ordered Hf0.5Zr0.25Ti0.25O2 in #21 by PET-OMat-S (machine-learned potential) → energy of mixing from HfTiO4 and HfZrO4 in the I-4m2 structure 4.990 meV/atom